{"formula": "MnGa2Se4", "sg": "I-4", "xc": "r2SCAN+rVV10", "wavenumber of the lowest optical phonon at the Γ point [cm^-1]": 76}
{"formula": "Y2SrO4", "sg": "Cmcm", "xc": "r²SCAN", "phonon thermal conductivity κ_ph in the direction where it is highest, from the Boltzmann equation with r2SCAN at 300 K [W/m-K]": 11.31}
{"formula": "TiP-type HfAs", "sg": "P63/mmc", "xc": "r2SCAN+rVV10", "a-axis plasma frequency [eV]": 3.36, "ω_p,b [eV]": 3.36, "ħω_p,c [eV]": 2.36, "plasma frequency maximized over polarization directions [eV]": 3.36}
{"formula": "MnAs2O6", "sg": "P-31m", "xc": "r2SCAN+U", "thermal-conductivity-weighted median phonon mean free path Λ_50 at 300 K (Boltzmann transport, r2SCAN with Hubbard U) [nm]": 33.3, "four-phonon contribution to the total scattering rate of heat-carrying phonons at 300 K (BTE, r2SCAN+U) [%]": 5.9}
{"formula": "tetragonal InAgS2", "xc": "AMSET without the carriers' screening of phonons (r2SCAN's bands fitted to HSE06's, with spin-orbit coupling)", "μ_e (AMSET, 600 K) [cm²/(V s)]": 113, "peak n-type thermoelectric power factor S²σ at 600 K from AMSET [μW/(cm K²)]": 4.4, "AMSET thermopower at n = 10¹⁹ cm⁻³ and T = 600 K [μV/K]": -177, "zT_max (n-type, 600 K, assumed κ_lat)": 0.22, "electron drift mobility along the second-best axis at T = 600 K from AMSET [cm²/(V s)]": 108, "electron POP scattering rate at 600 K (undoped crystal) [per ps]": 74.5}
{"formula": "Sc2LaO4", "sg": "Cmcm", "xc": "r²SCAN", "minimum plasma frequency over polarization directions [eV]": 1.59, "second-largest principal plasma energy ħω_p as a fraction of the largest": 0.44, "solar absorptance α_s (flat surface) [%]": 64, "visible light transmittance of a film 20 nm thick [%]": 83}
{"formula": "Tl4Ho5", "sg": "P63/mcm", "xc": "r2SCAN+rVV10", "remark": "4f moments left out", "magnetic moment per atom [μB per atom]": 0.00}
{"formula": "La2Ni2Cd3", "sg": "Cmmm", "case": "(101) surface, no spin", "xc": "r²SCAN", "surface energy [J m⁻²]": 0.71}
{"formula": "Ca4Se3", "sg": "R-3m", "xc": "r²SCAN", "ρ [g/cc]": 3.25, "energy above the lowest-energy combination of other phases [meV per atom]": 47, "energy of cohesion [eV per atom]": 4.22, "DOS at the Fermi level [per eV per atom]": 0.13}
{"formula": "Al2CaO4", "sg": "P63", "case": "temperature: 600", "xc": "r²SCAN", "c-axis lattice thermal conductivity at 600 K from the Boltzmann transport equation with r2SCAN [W/m-K]": 1.91}
{"formula": "ZrGe", "sg": "Pnma", "xc": "r2SCAN+rVV10", "formation energy [eV per atom]": -0.91}
{"formula": "SnCsSe3", "sg": "P-1", "xc": "phonons at Γ and the response to a field (r2SCAN+rVV10)", "static relative permittivity supplied to AMSET": 10.1, "effective polar phonon energy [meV]": 15}
{"formula": "Al2TmGe2", "sg": "P-3m1", "xc": "isotropic Eliashberg theory in r2SCAN", "superconducting critical temperature T_c from the isotropic Eliashberg equations [K]": 0.0}
{"formula": "Ag2MgGeSe4", "sg": "I-4", "xc": "r2SCAN's bands fitted to HSE06's (with spin-orbit coupling)", "E_g used (HSE06+SOC) [eV]": 1.54}
{"formula": "Ni2Cs3F7", "sg": "I4/mmm", "xc": "r2SCAN+U", "shear modulus μ [GPa]": 23, "Young modulus [GPa]": 59}
{"formula": "Sc4Co3Al16", "sg": "P4/mmm", "xc": "r2SCAN, harmonic", "highest r2SCAN phonon frequency [cm^-1]": 430, "r2SCAN frequency of the softest cell-doubling mode (imaginary shown as negative) [cm^-1]": 58, "ratio of upper to lower edge energy of the lowest-energy phonon gap with the r2SCAN meta-GGA (taken as 1 if gapless)": 1, "volumetric heat capacity at 298 K in the harmonic approximation (r2SCAN) [MJ/(m³·K)]": 2.235}
{"formula": "Ca2YSe3", "sg": "P-3m1", "xc": "GGA-PBEsol", "ρ [g/cc]": 4.63, "energy above the lowest-energy combination of other phases [meV per atom]": 6, "DOS at the Fermi level [per eV per atom]": 0.23}
{"formula": "ZnCd2MgSe4", "sg": "I-4", "xc": "HSE", "computed smallest direct gap [eV]": 2.19, "computed SOC-corrected band gap [eV]": 2.06}
{"formula": "AgErBaS3", "sg": "C2/m", "xc": "r2SCANh", "remark": "4f levels left out", "computed smallest direct gap [eV]": 1.88, "computed SOC-corrected band gap [eV]": 1.83}
{"formula": "Mg2BaLi10", "sg": "Fmmm", "xc": "PBEsol with the coupling to phonons", "Sommerfeld coefficient [mJ/(mol K²)]": 25.73}
{"formula": "Sc3Hf5N8", "sg": "R-3m", "xc": "r²SCAN", "ρ [g/cc]": 10.30, "energy above the lowest-energy combination of other phases [meV per atom]": 1, "energy of cohesion [eV per atom]": 7.20, "DOS at the Fermi level [per eV per atom]": 0.23}
{"formula": "beta-VTeO4", "sg": "P21/c", "case": "temperature: 300", "xc": "Boltzmann equation in PET-OMat, on a structure that the potential relaxed and DFT didn't", "remark": "without scattering by spins", "phononic thermal conductivity κ_ph parallel to the crystallographic b axis at 300 K from the BTE with a machine learning potential (MLP) [W/m-K]": 2.44, "lattice thermal conductivity along the c axis at 300 K (BTE, MLIP) [W/m-K]": 3.66}
{"formula": "Al3BN4", "sg": "Cm", "xc": "r²SCAN", "ρ [g/cc]": 3.30, "energy above the lowest-energy combination of other phases [meV per atom]": 259, "energy of cohesion [eV per atom]": 5.82}
{"formula": "InMgCuTe3", "sg": "C2221", "case": "temperature: 600, bands: hse06, carriers: holes, doping: 19", "xc": "derived from AMSET without the carriers' screening of phonons (r2SCAN's bands fitted to HSE06's, with spin-orbit coupling), and from the phonons' Boltzmann equation (r2SCAN)", "figure of merit zT at 600 K and optimal hole doping, with κ_l scaled from its 300 K value": 0.287}
{"formula": "Zr8O3N", "sg": "P2/m", "xc": "r²SCAN", "formation energy [eV per atom]": -1.82}
{"formula": "FeCuO3", "sg": "R-3", "case": "(0001) slab", "xc": "r2SCAN+U", "work function φ [eV]": 6.05}
{"formula": "Ti7Ga2O6", "sg": "C2/m", "xc": "r²SCAN", "magnetic moment per atom [μB per atom]": 0.00}
{"formula": "Co2FeMn", "sg": "P4/mmm", "case": "(112) slab", "xc": "r²SCAN", "surface energy [J m⁻²]": 2.71}
{"formula": "HfCdO3", "sg": "R-3", "xc": "r²SCAN", "compression modulus [GPa]": 156}
{"formula": "AlCdGd3S7", "sg": "P63", "xc": "r²SCAN", "volume per atom [Å³/atom]": 21.7}
{"formula": "GdCu6O8I", "sg": "Fm-3m", "xc": "r2SCAN+U", "remark": "the magnetic order is undecided", "maximum magnetic moment on an individual atom [Bohr magnetons]": 6.85, "spontaneous magnetization [T]": 0.17, "spin polarization ratio at the Fermi energy (absolute value) [%]": 100, "energy by which FM order is favored over the best competing order [meV per magnetic atom]": -2}
{"formula": "BiSc2O", "sg": "P4/nmm", "xc": "phonons alone in r2SCAN, at 300 K", "r2SCAN electron mean free path at 300 K [nm]": 4.9}